Simulation summary

When the reaction [C6H6N]* + Si(NCO)4 → NCO* + [C6H6N]Si(NCO)3 at a full inhibitor layer of aniline (bound by aniline → C6H6N* + ½ H2; 5.4 per nm²) on bare copper(111) (1.48 nm² cell, gas at 10 Pa) is calculated with transition-state theory on optB88-vdW//r2SCAN+rVV10 (remark: not checked against measurements; a higher saddle may lie on the way; a surface atom is drawn up, over an unknown barrier; an unconfirmed saddle; with estimated vibrations), the activation energy for reaction out of the adsorbed state from the Arrhenius equation at 250 °C is 1.78 eV, the lg(k/s⁻¹) for the reaction starting from the adsorbed state, 250 °C is -5.4, the log10 of the rate constant of the reverse reaction in s⁻¹ at 250 °C is 3.6 and the log10 of the reaction probability at 250 °C is -18.7.